1. bare W(110) against amorphous Si3N4 having 4.3 NH2 and 4.3 NH sites per nm², initial uptake of bis(tert-butylimido)bis(dimethylamido)molybdenum after the inhibitor butanal (100 Pa; a full layer wherever it stays), at 10 Pa precursor: transition-state theory on rev-vdW-DF2//r²SCAN+rVV10 (no better than guessing on published processes) (remark: this method missed its lab check on sticking probabilities; first steps on ideal surfaces, not a film's selectivity; one patch of a glass that a learned potential made; the slab has a lower form; this approach missed its lab check on selectivity; uptake on W(110) is rough) log10 of the W(110)/Si3N4 uptake rate ratio at 150 °C -42.9, log10 of the W(110)/Si3N4 uptake rate ratio at 250 °C -35.0, log10 of the W(110)/Si3N4 uptake rate ratio at 350 °C -30.3